DFT results

Task: estimate the spin-polarized r2SCAN+rVV10 on geometries relaxed without spin result for a RuAl(110)/Pca2_1-Hf0.5Zr0.5O2(001)/RuAl(110) heterostructure under short-circuit boundary conditions (8 cation planes thick, ordered alloy, CsCl-type RuAl strained to fit the film, abrupt single-domain model, polarization counted from cubic fluorite, with 1/2 O added and 1/2 H added for each outermost cation at its top interface, polarized toward the top interface) (remark: not checked against measurements; includes any change in the interface's reconstruction).
Answer: hydroxylation energy of the stoichiometric interface relative to O2 and H2 at 0 K, uncorrected -4.55 eV per OH added

Task: estimate the LDA on r2SCAN+rVV10 geometries result for a shorted capacitor of polar (Pca21) HfO2 (111) between Ru(0001) electrodes (6 cation planes thick, hcp Ru strained to fit the film, abrupt single-domain model, polarization counted from cubic fluorite, with 1/2 O added and 1/2 H added for each outermost cation at its top interface, polarized away from the top interface) (remark: not checked against measurements; includes any change in the interface's reconstruction).
Answer: hydroxylation energy of the stoichiometric interface relative to O2 and H2 at 0 K, uncorrected -3.25 eV per OH added

Q: What does spin-polarized r2SCAN+rVV10 on geometries relaxed without spin give for a shorted capacitor of polar (Pca21) HfO2 (001) between Ti-ended TiN(111) electrodes (8 cation planes thick, rock-salt TiN strained to fit the film, abrupt single-domain model, polarization counted from cubic fluorite, with 1/2 O added and 1/2 H added for each outermost cation at its top interface, polarized toward the top interface) (remark: not checked against measurements; includes any change in the interface's reconstruction)?
A: The hydroxylation energy of the stoichiometric interface relative to O2 and H2 at 0 K, uncorrected is -6.62 eV per OH added.